We ran ωB97M-V/C-PCM//B3LYP-D4 on In-P bond breaking by HCl(aq) in InP modeled as an In(OH)2(H2O)-PH2 cluster (pathway with the new ligand coordinating to the metal first, 3 additional explicit waters, preformed etchant complex at 1 mol/L) (remark: this method missed its lab check; includes the metal's uptake of water; the metal may hold too few waters) and found that its relative Gibbs energy of the pre-reactive complex (25 °C, separated reactants as zero) is -69.0 kJ/mol and its Gibbs free energy of the first transition state (In-Cl bond formation and In-O bond cleavage) relative to the separated reactants at 25 °C is -66.7 kJ/mol.
We ran DLPNO-CCSD(T)/CBS//B3LYP-D4 plus ωB97M-V/SMD solvation on the aqueous SiF3-N(CH3)SiH3 + F⁻ reaction (Si–N cleavage, SiCN cluster model) (3 added explicit waters, c(etchant) = 1 mol/L, along the associative path) (remark: this method missed its lab check) and found that its relative Gibbs energy of the pre-reactive complex (25 °C, separated reactants as zero) is 39.9 kJ/mol, its Gibbs free energy of the first intermediate (adduct) relative to the separated reactants at 25 °C is -17.2 kJ/mol, its ΔG‡(TS2) with respect to the separated reactants for Si–O bond formation at 25 °C is 17.7 kJ/mol, its Gibbs free energy change from the separated reactants to the second intermediate, an adduct, at 25 °C is 17.0 kJ/mol, its free energy at 25 °C of the third activated complex (2 hydrogen transfers) with the separated reactants taken as zero is 27.6 kJ/mol and its Gibbs free energy of the third intermediate (adduct) relative to the separated reactants at 25 °C is -46.9 kJ/mol.
We ran r2SCAN-D4/SMD//B3LYP-D4 on the reaction of the OH⁻ anion with Zr(OH)3–OZr(OH)3 (model compound for ZrO2) that cleaves the Zr–O linkage in water (no added explicit water, 1 mol L⁻¹ etchant, hydrolytic cleavage path) (remark: this method missed its lab check; includes the metal's uptake of water; the metal may hold too few waters; with so few waters the separated reactants lie too high, so the etchant seems too reactive; forms with a further bridge, which can be much lower, were left out) and found that its relative Gibbs energy of the pre-reactive complex (25 °C, separated reactants as zero) is -96.0 kJ/mol, its G(TS) − ΣG(isolated reactants) for Zr–O bond cleavage at 25 °C is -21.3 kJ/mol and its Gibbs free energy of the product complex relative to the separated reactants at 25 °C is -21.3 kJ/mol.
We ran ωB97M-V/SMD//B3LYP-D4 on the aqueous-phase reaction Si(OSiH3)(OH)2-OH + OH⁻ breaking the Si-O bond (cluster model of SiO2) (3 added explicit waters, c(etchant) = 1 mol/L, along the associative path) (remark: this method missed its lab check) and found that its relative Gibbs energy of the pre-reactive complex (25 °C, separated reactants as zero) is -16.1 kJ/mol, its free energy of the Si–O bond-forming transition state TS1 relative to the isolated reactants at 25 °C is 34.5 kJ/mol, its G(adduct intermediate) − G(separated reactants) at 25 °C is 4.5 kJ/mol, its G(TS2) − G(separated reactants) for Si–O bond breaking with H transfer at 25 °C is 37.9 kJ/mol and its Gibbs free energy of the product complex relative to the separated reactants at 25 °C is -16.4 kJ/mol.
We ran PBE0-D3(BJ)/SMD//B3LYP-D4 on Ge-Se bond breaking by HBr(aq) in GeSe modeled as a GeH2(OH)-SeGeH3 cluster (direct mechanism with no adduct intermediate, 3 additional explicit waters, preformed etchant complex at 1 mol/L) (remark: this method missed its lab check) and found that its relative Gibbs energy of the pre-reactive complex (25 °C, separated reactants as zero) is 5.5 kJ/mol and its Gibbs free energy of the product complex relative to the separated reactants at 25 °C is 47.1 kJ/mol.
We ran ωB97M-V/C-PCM//B3LYP-D4 on Si-N bond scission by aqueous H3PO4 in SiF3-NHSiH3 (a model cluster for Si3N4) (no further explicit waters, etchant at 1 mol/L, associative path) (remark: this method missed its lab check) and found that its relative Gibbs energy of the pre-reactive complex (25 °C, separated reactants as zero) is 24.6 kJ/mol, its Gibbs free energy of the first intermediate (adduct) relative to the separated reactants at 25 °C is 19.2 kJ/mol, its free energy of the hydrogen-transfer transition state TS2 with respect to the isolated reactants at 25 °C is 29.2 kJ/mol, its Gibbs free energy change from the separated reactants to the second intermediate, an adduct, at 25 °C is -10.9 kJ/mol, its ΔG(TS3, Si–N cleavage + H transfer) vs. separated reactants at 25 °C is 25.5 kJ/mol and its Gibbs free energy of the product complex relative to the separated reactants at 25 °C is -17.8 kJ/mol.
We ran ωB97M-V/SMD//B3LYP-D4 on the aqueous cleavage of the Ti-O bond of Ti(OH)3-OTi(OH)3 (a cluster model of TiO2) by H2PO4⁻ (3 further explicit waters, etchant at 1 mol/L, a path on which the metal first binds the new group) (remark: this method missed its lab check; includes the metal's uptake of water; the metal may hold too few waters; forms with a further bridge, which can be much lower, were left out) and found that its relative Gibbs energy of the pre-reactive complex (25 °C, separated reactants as zero) is -12.1 kJ/mol, its Gibbs free energy of the intermediate (bond intact, new non-water ligand on the metal) relative to the separated reactants at 25 °C is -41.4 kJ/mol, its ΔG(isolated reactants → transition state 2) for cleavage of the Ti–O bond at 25 °C is 7.3 kJ/mol and its Gibbs free energy of the product complex relative to the separated reactants at 25 °C is -1.3 kJ/mol.
When the aqueous cleavage of the Si-H bond of Si(OH)-H on an edge of a ten-atom cage cut from silicon and capped with H, as on a (100) face (a cluster model of silicon) by HF2⁻ with NH4⁺ (direct mechanism with no adduct intermediate, 3 additional explicit waters, preformed etchant complex at 1 mol/L) is calculated with r2SCAN-D4/SMD//B3LYP-D4 (remark: this method missed its lab check), the relative Gibbs energy of the pre-reactive complex (25 °C, separated reactants as zero) is 19.9 kJ/mol, the free energy change at 25 °C from the separate reactants to the transition state for Si-F bond making, Si-H bond breaking and 2 H transfers is 78.7 kJ/mol and the Gibbs free energy of the product complex relative to the separated reactants at 25 °C is -67.3 kJ/mol.
We ran PBE0-D3(BJ)/SMD//B3LYP-D4 on aqueous H2SO5 oxidation of the Ge–H bond in the SiGe model cluster GeH2(SiH3)–H (1 mol dm⁻³ preassociated etchant, 3 further water molecules treated explicitly, oxidation in one elementary step) (remark: this method missed its lab check) and found that its relative Gibbs energy of the pre-reactive complex (25 °C, separated reactants as zero) is 29.2 kJ/mol, its TS free energy vs. isolated reactants (Ge-O and H-O made, Ge-H and O-O broken, with H transfer) at 25 °C is 103.5 kJ/mol and its Gibbs free energy of the product complex relative to the separated reactants at 25 °C is -365.3 kJ/mol.
We ran LC-ωPBE-D3(BJ)/SMD//B3LYP-D4 on Si–N bond cleavage by aqueous HF2⁻ in the silicon nitride cluster model SiF3-NHSiF3 (3 added explicit waters, c(etchant) = 1 mol/L, along the associative path) (remark: this method missed its lab check) and found that its relative Gibbs energy of the pre-reactive complex (25 °C, separated reactants as zero) is 25.2 kJ/mol, its free energy of the Si–O bond-forming transition state TS1 relative to the isolated reactants at 25 °C is 28.8 kJ/mol, its Gibbs free energy of the first intermediate (adduct) relative to the separated reactants at 25 °C is -23.0 kJ/mol, its Gibbs free energy change from the separated reactants to the second intermediate, an adduct, at 25 °C is -24.1 kJ/mol, its Gibbs free energy at 25 °C of the 3rd activated complex (Si-F bond making plus 2 hydrogen transfers) minus that of the isolated reactants is 13.6 kJ/mol and its Gibbs free energy of the third intermediate (adduct) relative to the separated reactants at 25 °C is -23.6 kJ/mol.
We ran ωB97M-V/C-PCM//B3LYP-D4 on HF attack on the Si–N bond of Si(SiH3)3–NHSiH3 (SiRN cluster model) in water (3 added explicit waters, c(etchant) = 1 mol/L, along the associative path) (remark: this method missed its lab check) and found that its relative Gibbs energy of the pre-reactive complex (25 °C, separated reactants as zero) is 33.9 kJ/mol, its free energy of the Si–F bond-forming transition state TS1 relative to the isolated reactants at 25 °C is 61.5 kJ/mol, its G(adduct intermediate) − G(separated reactants) at 25 °C is 6.3 kJ/mol and its Gibbs free energy of the product complex relative to the separated reactants at 25 °C is -6.1 kJ/mol.
We ran ωB97M-V/SMD//B3LYP-D4 on the aqueous cleavage of the Ge-O bond of Ge(GeH3)3-OH (a cluster model of germanium) by water (microsolvated by 3 additional waters, in pure water, associative channel) (remark: this method missed its lab check) and found that its relative Gibbs energy of the pre-reactive complex (25 °C, separated reactants as zero) is 12.5 kJ/mol, its G(adduct intermediate) − G(separated reactants) at 25 °C is 106.8 kJ/mol and its Gibbs free energy of the product complex relative to the separated reactants at 25 °C is 14.0 kJ/mol.
We ran r2SCAN-D4/SMD//B3LYP-D4 on the OH⁻/N(CH3)4⁺-driven aqueous cleavage of the Si-N bond in the SiO_xN_y model cluster Si(OSiH3)(NH2)2-NHSiH3 (extra explicit H2O: 3, etchant: 1 mol/L, preassociated, mechanism: associative) (remark: this method missed its lab check) and found that its relative Gibbs energy of the pre-reactive complex (25 °C, separated reactants as zero) is 23.1 kJ/mol, its free energy of the Si–O bond-forming transition state TS1 relative to the isolated reactants at 25 °C is 47.8 kJ/mol, its Gibbs free energy of the first intermediate (adduct) relative to the separated reactants at 25 °C is 8.5 kJ/mol, its free energy of the hydrogen-transfer transition state TS2 with respect to the isolated reactants at 25 °C is 39.3 kJ/mol, its Gibbs free energy change from the separated reactants to the second intermediate, an adduct, at 25 °C is 42.6 kJ/mol and its relative Gibbs energy of TS3 (Si-N scission, 25 °C, separated reactants = 0) is 50.0 kJ/mol.
We ran r2SCAN-D4/SMD//B3LYP-D4 on the aqueous cleavage of the Si-O bond of the silicon oxynitride cluster model Si(NH2)(OH)2-OSiH3 by HF with HCl (extra explicit H2O: 3, etchant: 1 mol/L, preassociated, mechanism: associative) (remark: this method missed its lab check) and found that its relative Gibbs energy of the pre-reactive complex (25 °C, separated reactants as zero) is -29.0 kJ/mol, its free energy of the Si–F bond-forming transition state TS1 relative to the isolated reactants at 25 °C is -15.8 kJ/mol, its Gibbs free energy of the first intermediate (adduct) relative to the separated reactants at 25 °C is -53.4 kJ/mol, its free energy of the hydrogen-transfer transition state TS2 with respect to the isolated reactants at 25 °C is -30.0 kJ/mol, its Gibbs free energy change from the separated reactants to the second intermediate, an adduct, at 25 °C is -27.6 kJ/mol and its relative Gibbs energy of TS3 (Si-O scission, 25 °C, separated reactants = 0) is -10.5 kJ/mol.
When H3O⁺-assisted cleavage of the Si–Ge bond by HF in water for the SiH2(OH)-GeH3 cluster model of SiGe (extra explicit H2O: 3, etchant: 1 mol/L, preassociated, mechanism: associative) is calculated with LC-ωPBE-D3(BJ)/SMD//B3LYP-D4 (remark: this method missed its lab check), the relative Gibbs energy of the pre-reactive complex (25 °C, separated reactants as zero) is 28.4 kJ/mol, the activation free energy ΔG‡ from the isolated reactants to TS1 at 25 °C (H transfer with formation of the Si-F bond) is 74.6 kJ/mol, the G(adduct intermediate) − G(separated reactants) at 25 °C is 75.2 kJ/mol, the ΔG_TS2 (Si-Ge breaking + 2 H transfers, T = 25 °C, relative to the free reactants) is 103.6 kJ/mol and the Gibbs free energy of the product complex relative to the separated reactants at 25 °C is -79.5 kJ/mol.
When the aqueous oxidation of the Si-Ge bond of SiH2(GeH3)-GeH3 (a cluster model of SiGe) by H2O2 (no further explicit waters, etchant at 1 mol/L, one-step oxidation) is calculated with ωB97M-V/SMD//B3LYP-D4 (remark: this method missed its lab check), the relative Gibbs energy of the pre-reactive complex (25 °C, separated reactants as zero) is 25.3 kJ/mol, the Gibbs energy of activation Δ‡G at 25 °C referenced to the separated reactants (Si–O and Ge–O bond making, Si–Ge and O–O bond breaking) is 163.6 kJ/mol and the Gibbs free energy of the product complex relative to the separated reactants at 25 °C is -409.4 kJ/mol.